DFT results

Ba3Ge2N2 (P21/m), r2SCAN structure, axes b < a < c; r²SCAN+SOC + Boltzmann transport with a constant mean free path (remark: the same calculation in r2SCAN missed its lab check; without dispersion, so weakly bound layers or chains may lie too far apart; so anisotropic that a polycrystal's value can lie far from the mean; numerically unsure, as it hardly conducts in one direction); Hall carrier density at 295 K from the absolute value of the average Hall coefficient 0.976 ×10²² cm⁻³
La3Ru8B6 (Fmmm), r2SCAN structure, axes a < b < c; PBEsol + Boltzmann transport with a constant mean free path (remark: the same calculation in r2SCAN missed its lab check); Hall carrier density at 295 K from the absolute value of the average Hall coefficient 7.82 ×10²² cm⁻³; Hall mobility μ$_{H}$ at 295 K per nanometer of mean free path 0.518 cm2/V·s
monoclinic La$_{3}$Ni$_{4}$Ga$_{2}$ (C2/m, #12), r2SCAN-relaxed structure, b < c < a; HSE06 + Boltzmann transport with a constant mean free path (remark: the same calculation in r2SCAN missed its lab check); Hall carrier density at 295 K from the absolute value of the average Hall coefficient 2.76 ×10²² cm⁻³; Hall mobility μ$_{H}$ at 295 K per nanometer of mean free path 1.12 cm2/V·s
hexagonal TiOsP (P$\bar{6}$2m, #189), r2SCAN lattice parameters and atomic positions; r²SCAN + Boltzmann transport with a constant mean free path (remark: this method missed its lab check; so anisotropic that a polycrystal's value can lie far from the mean); Hall carrier density at 295 K from the absolute value of the average Hall coefficient 1.62 ×10²² cm⁻³; Hall mobility μ$_{H}$ at 295 K per nanometer of mean free path 2.53 cm2/V·s
hexagonal HfOsSi (P$\bar{6}$2m, #189), r2SCAN lattice parameters and atomic positions; LAK + Boltzmann transport with a constant mean free path (remark: the same calculation in r2SCAN missed its lab check; so anisotropic that a polycrystal's value can lie far from the mean); Hall carrier density at 295 K from the absolute value of the average Hall coefficient 1.00 ×10²² cm⁻³
monoclinic Hf$_{2}$NiP (P2$_{1}$/m, #11), structure optimized with r2SCAN, axes chosen so that c > a > b; PBEsol + Boltzmann transport with a constant mean free path (remark: the same calculation in r2SCAN missed its lab check; so anisotropic that a polycrystal's value can lie far from the mean); Hall carrier density at 295 K from the absolute value of the average Hall coefficient 7.07 ×10²² cm⁻³; Hall mobility μ$_{H}$ at 295 K per nanometer of mean free path 0.509 cm2/V·s
cubic Na$_{2}$CdPb (F$\bar{4}$3m, #216), r2SCAN lattice parameters and atomic positions; PBEsol + Boltzmann transport with a constant mean free path (remark: the same calculation in r2SCAN missed its lab check); Hall carrier density at 295 K from the absolute value of the average Hall coefficient 0.483 ×10²² cm⁻³; Hall mobility μ$_{H}$ at 295 K per nanometer of mean free path 3.30 cm2/V·s
tetragonal HfAu (P4/nmm, #129), r2SCAN lattice parameters and atomic positions; HSE06 + Boltzmann transport with a constant mean free path (remark: the same calculation in r2SCAN missed its lab check); Hall carrier density at 295 K from the absolute value of the average Hall coefficient 5.96 ×10²² cm⁻³; Hall mobility μ$_{H}$ at 295 K per nanometer of mean free path 0.709 cm2/V·s
hexagonal titanium carbosilicide (P6$_{3}$/mmc, #194), r2SCAN lattice parameters and atomic positions; HSE06 + Boltzmann transport with a constant mean free path (remark: the same calculation in r2SCAN missed its lab check); Hall carrier density at 295 K from the absolute value of the average Hall coefficient 4.38 ×10²² cm⁻³; Hall mobility μ$_{H}$ at 295 K per nanometer of mean free path 0.957 cm2/V·s
hexagonal LaPdHg (P$\bar{6}$2m, #189), r2SCAN lattice parameters and atomic positions; r²SCAN + Boltzmann transport with a constant mean free path (remark: this method missed its lab check; the bands' parts of the mean Hall coefficient nearly cancel, so unequal scattering could change even its sign); Hall carrier density at 295 K from the absolute value of the average Hall coefficient 8.80 ×10²² cm⁻³; Hall mobility μ$_{H}$ at 295 K per nanometer of mean free path 0.408 cm2/V·s
cubic strontium disilicide (P4$_{3}$32, #212), r2SCAN lattice parameters and atomic positions; r²SCAN + Boltzmann transport with a constant mean free path (remark: this method missed its lab check; its Fermi surface is small, so slight doping could change this greatly; it has a gap, or nearly one, in some functional, so may be no metal); Hall carrier density at 295 K from the absolute value of the average Hall coefficient 0.0264 ×10²² cm⁻³; Hall mobility μ$_{H}$ at 295 K per nanometer of mean free path 8.60 cm2/V·s
orthorhombic Li$_{2}$Ga (Cmcm, #63), relaxed using the r2SCAN functional, c the shortest axis and b the longest; r²SCAN+SOC + Boltzmann transport with a constant mean free path (remark: the same calculation in r2SCAN missed its lab check); Hall carrier density at 295 K from the absolute value of the average Hall coefficient 4.71 ×10²² cm⁻³; Hall mobility μ$_{H}$ at 295 K per nanometer of mean free path 0.843 cm2/V·s